With r2SCAN, we obtain for the Sn_Ga-Li_Ga complex in wurtzite GaN [No. 186] (charge -1, Cs symmetry, local vibrational mode: the 6th highest of 9, mainly a stretch of N-Li, in a phonon gap) (remark: its lab check passed, but had no case like this) an isotope shift of the harmonic wavenumber (⁶Li in place of ⁷Li at the defect's Li) of 2.4 cm-1 and an isotope shift of the harmonic wavenumber (¹⁵N in place of ¹⁴N at an N 2.03 Å from the defect's Li) of -8.1 cm-1. With r2SCAN, we obtain for C on O's site next to Sc on Hf's site in HfZrO4 [Pc] (polar orthorhombic phase, Hf and Zr in alternate (001) planes, charge +2, at a 3-fold site of O, C1 symmetry, local vibrational mode: the 2nd highest of 2, mainly a stretch of O-C) (remark: its lab check passed, but had no case like this) an isotope shift of the harmonic wavenumber (¹³C in place of ¹²C at the defect's C) of -21.9 cm-1 and an isotope shift of the harmonic wavenumber (¹⁸O in place of ¹⁶O at an O 1.42 Å from the defect's C) of -15.1 cm-1. Calculations on the S_O-N_O complex in β-Ga₂O₃ [No. 12] (charge +3, at a 3-fold site of O, C1 symmetry, local vibrational mode: the only one, shared by the defect's N and S) with r2SCAN (remark: its lab check passed, but had no case like this) yield an isotope shift of the harmonic wavenumber (³⁴S in place of ³²S at the defect's S) of -7.4 cm-1 and an isotope shift of the harmonic wavenumber (¹⁵N in place of ¹⁴N at the defect's N) of -20.4 cm-1.